W₃ReS₂Se₆ (Pm), neutral V_Se (site 1 of 6), 24-atom host supercell, chemical potentials taken from the elemental phases
functional: optB88-vdW
remark: doubtful: it includes the strain energy of another functional's geometry
formation enthalpy: 2.7 eV

Sr₂ZnNBi(010) (P2₁/m), 4.2 Å thick film
functional: HSE06
mean nearest-neighbor separation: 2.327 angstrom
film thickness t from the outermost nuclear positions: 3.034 angstrom
shortest interatomic contact: 1.858 angstrom

Sr₃Cu₂Sn₇ intermetallic (P2/m)
functional: r2SCAN
DOS within ~0.4 eV of EF: 0.388 states/eV per atom

CoAuCu₄Sn₆ intermetallic (C2/m)
functional: SevenNet-0 (machine-learned potential)
lowest zone-center optical phonon frequency (negative if imaginary): 43.24 cm⁻¹

W5S7Se3, Te substituting for S (site 3 of 7) in a sheet, 1 in 14
functional: LDA
calculated width of the largest electronic gap close to EF: 1.798 eV
calculated energy of the lowest unoccupied state relative to the highest occupied state: 1.798 eV

Zr₂Ag₃PdSn₂ intermetallic (Pn3̄m)
functional: rVV10
calculated E_gap: 0.0 eV

Ba₂LaRh intermetallic (P4/nmm), (101) surface, 12.0 Å thick film
functional: HSE06
remark: doubtful: it includes the strain energy of another functional's geometry
surface formation energy: 0.5 J/m2

Sn₂SiGe₅C₂ (Cm)
functional: r2SCAN
crystal density: 5.528 g/cm3
mean nearest-neighbor separation: 2.211 angstrom
lattice parameter along the a axis: 12.52 angstrom
length of lattice vector b: 3.777 angstrom
unit-cell edge length c: 9.469 angstrom
conventional unit-cell parameter β: 118.8 °

La₂Au₄ZnGa₃ intermetallic (P4̄m2), Cd_Ga (5-fold site), substitution level 1/12
functional: HISS
DOS within ~0.4 eV of EF: 0.430 states/eV per atom

Mg₂PbMnO₆ (magnesium lead manganese oxide) (R3), Sb_Mg (site 1 of 2), substitution level 1/8
functional: PBEsol
remark: doubtful: the moment doesn't fit the electron count, so bands are partly filled on this k-mesh
total magnetization of the cell: 9.518 Bohr magnetons
maximum local spin moment: 2.312 Bohr magnetons

Hf3NbV8 (Cm)
functional: r2SCAN
DOS within ~0.4 eV of EF: 1.759 states/eV per atom

1T-tantalum carbosulfide
functional: HSE06+D3(BJ)
calculated E_gap: 0.0 eV